Calculated properties

rocksalt LaN by BEEF-vdW -> calculated density 6.72 g/cc; vs expt.: density 6.85 g/cm³ (cubic, theoretical density)
rhombohedral Bi2SrLi4 (space group R-3m, No. 166) by r2SCAN -> calculated density 5.14 g/cc, formation energy ΔE_cp relative to the most competing phases -5 meV atom⁻¹, crystal binding energy relative to isolated atoms 2.61 eV atom⁻¹
orthorhombic Mn2BaLi2As3 (space group Cmc21, No. 36) by r2SCAN -> calculated density 4.58 g/cc, formation energy ΔE_cp relative to the most competing phases 73 meV atom⁻¹, crystal binding energy relative to isolated atoms 3.36 eV atom⁻¹, DOS at E_F 0.25 per eV per atom
trigonal NbTaCuS4 (space group P3m1, No. 156) by r2SCAN+rVV10 -> calculated density 6.25 g/cc, formation energy ΔE_cp relative to the most competing phases 11 meV atom⁻¹, crystal binding energy relative to isolated atoms 5.60 eV atom⁻¹, DOS at E_F 0.32 per eV per atom